Calculated properties

- monolayer SnSe2 on a polar monolayer of CuBiP2Se6, √3×√3 on 1×1 cells, rotated by 30°, the polar layer strained to fit, the polar layer's dipole away from SnSe2, which lies on its side without the Cu: rev-vdW-DF2 (remark: not checked against measurements) conduction band discontinuity, Ec(SnSe2) − Ec(polar layer) -0.262 eV, conduction band minimum of SnSe2 relative to the vacuum level below the polar layer -4.916 eV
- GaS/Ga2Te3 heterobilayer with polar α-In2Se3-type Ga2Te3, 2×2 GaS on the octahedral side of a √3×√3 polar layer strained to match, 30° twist, P away from GaS: HSE06 on r2SCAN+rVV10 geometries (remark: not checked against measurements) conduction band discontinuity, Ec(GaS) − Ec(polar layer) 1.253 eV, conduction band minimum of GaS relative to the vacuum level below the polar layer -2.712 eV
- PtS2/Al2Te3 heterobilayer with polar α-In2Se3-type Al2Te3, 2×2 PtS2 on the octahedral side of a √3×√3 polar layer strained to match, 30° twist, P away from PtS2: rev-vdW-DF2 with spin-orbit coupling (remark: not checked against measurements) conduction band discontinuity, Ec(PtS2) − Ec(polar layer) 0.315 eV, conduction band minimum of PtS2 relative to the vacuum level below the polar layer -3.325 eV